DFT results

Calculations on the 119Sn Mössbauer spectrum of Cr2Pd9Sn (P4/mmm) with r2SCAN meta-GGA yield a Sn IS vs. CaSnO₃ or SnO₂ of 1.64 mm/s, a ΔEQ(Sn) of 0.06 mm/s, a main component Vzz of the EFG tensor at Sn of -0.77 ×10²¹ V/m² and an EFG asymmetry parameter η at the Sn site of 0.00.
With r²SCAN shifted to the HSE06 gap, we obtain for potassium hydrogen difluoride (KHF₂) (R-3m) a n(0) of 1.30, an electronic dielectric constant of 1.69, a refractive index at a wavelength of 589 nm of 1.30, a static electronic birefringence of 0.044, a birefringence at 589 nm of 0.044 and an Abbe number of 120. Experimentally, KHF2 (I4/mcm) has a refractive index of 1.342 (single crystal, at 589 nm, along c).